Calculated properties

Ni3Au3Te8 (R-3m), Cu on the Au site (CuAu) (6-fold site), 1 in 6 | r2SCAN | substitution energy: -0.08 eV
Rb2PdI6 (Fm-3m), (111) surface, 19.1 Å film | r2SCAN | E_vac − E_VBM: 5.69 eV
Sc2RuSn (P4/mmm), (110) surface, 4.5 Å film | LDA | electron work function: 3.95 eV
AgInZrTe3 (P21/m), (010) surface, 8.2 Å film | mBEEF | electron affinity: 4.40 eV
SrMg2O3(010) surface (Immm), 4.1 Å film | r2SCAN | specific surface energy: 1.01 J/m²
Y2Ge5 (Pmmn) | PET-OMat-S (machine-learned potential) | lowest zone-centre optic mode frequency (negative when imaginary): 29.10 cm-1
Ta4NbC4(001) surface (I4/m), 6.7 Å film | HISS+SOC (remark: doubtful: it includes the strain energy of another functional's geometry) | specific surface energy: 2.02 J/m²
La3Pd2Ag(11-20) surface (R-3c), 7.7 Å film | r2SCAN (remark: doubtful: the cells may differ in a second way, such as a distortion that only some of them made, so their differences needn't come from the stated change) | DOS near E_F (about ±0.2 eV): 1.027 states/eV per atom
PtNi3 (R-3m), (10-10) surface, 5.3 Å film | LDA | DOS near E_F (about ±0.2 eV): 1.918 states/eV per atom | spin polarization around the Fermi energy: -72.13 % | largest on-site spin moment: 0.812 μB
GeSi5 (Pmn21), Ga on the Ge site (GaGe), 1 in 4 | r2SCAN | computed widest DOS gap near the Fermi level E_F: 0.407 eV | computed energy separation between the highest filled and lowest empty states: 0.000 eV
Al5PSb4 (Cm), As on the P site (AsP), 1 in 5 | PET-MAD-S 1.6 (machine-learned potential) | substitution energy: 0.03 eV
Cu2Te (C2/m), neutral Te self-interstitial (Te_i), 24-atom cell | LDA | DOS near E_F (about ±0.4 eV): 0.289 states/eV per atom
TiNi2ZnAl4 (I4/mmm), Sc on the Ti site (ScTi), 1 in 4 | HSE06 | DOS near E_F (about ±0.4 eV): 0.329 states/eV per atom
famatinite-type Cu3AsSe4, S on the Se site (SSe), 1 in 16 | HSE06 | DOS near E_F (about ±0.4 eV): 0.041 states/eV per atom
rocksalt PbTe (Fm-3m), neutral Te monovacancy (VTe), 32-atom cell, Te-rich | MACE-MPA-0 (machine-learned potential) (remark: doubtful) | E_form: 1.67 eV
Rb2PdH6 (Fm-3m), Sr on the Rb site (SrRb), 1 in 8 | HSE06 | computed widest DOS gap near the Fermi level E_F: 4.012 eV | computed energy separation between the highest filled and lowest empty states: 0.000 eV
Y3Pt2Ni (P4/mmm) | PBEsol | volume per atom: 19.9 Å³/atom
Sr2Ga3(100) surface (Fdd2), 13.0 Å film | r2SCAN | computed E_g: 0.00 eV
TlHfS2F(010) surface (P21/m), 3.6 Å film | HSE12 | computed E_g: 3.29 eV
Nb3Cr (Fm-3m), neutral Nb-on-Cr antisite, 32-atom cell, Nb-rich | PET-MAD-S 1.6 (machine-learned potential) | E_form: 0.17 eV
HfPtSe2Te2 (P-3m1), neutral Hf monovacancy (VHf), 24-atom cell | HSE06 | DOS near E_F (about ±0.4 eV): 0.317 states/eV per atom
HfZr2TaSe8 (P2/m) | r2SCAN+D3(BJ) | DOS near E_F (about ±0.4 eV): 0.292 states/eV per atom
In7As2Sb5 (C2/m) | r2SCAN+SOC | DOS near E_F (about ±0.4 eV): 0.489 states/eV per atom
MgY2F8 (C2/m), (010) surface, 10.5 Å film | vdW-DF-cx (remark: doubtful: it includes the strain energy of another functional's geometry) | specific surface energy: 0.82 J/m²